crystal	space group	method	result
Ti8FeAg3	P4/mmm	DFT-r2SCAN	elastic constant (C11) 240 GPa; elastic constant (C12) 50.4 GPa; elastic constant (C13) 104 GPa; elastic constant (C33) 167 GPa; elastic constant (C44) 80.8 GPa; elastic constant (C66) 42.1 GPa
La5V3O7Se6	Pmmn	DFT-r2SCAN	plasma frequency 0.40 eV; rms Fermi velocity 0.54 ×10⁵ m/s; resistivity times mean free path 181 ×10⁻¹⁶ Ω m²; lowest plasma frequency 0.17 eV; highest plasma frequency 0.63 eV; resistivity times mean free path along best axis 75.2 ×10⁻¹⁶ Ω m²
La2CoF8	C2/m	r²SCAN+U	bulk modulus 84 GPa
MgNi2Ga2	P4/mbm	DFT-r2SCAN	quadrupole coupling size (Ni) 7.05 MHz; highest NQR line (Ni) 3.67 MHz; field gradient Vzz (Ga) -3.34 ×10²¹ V/m²; field gradient's asymmetry (Ga) 0.83; quadrupole coupling size (Ga) 13.8 MHz; highest NQR line (Ga) 7.66 MHz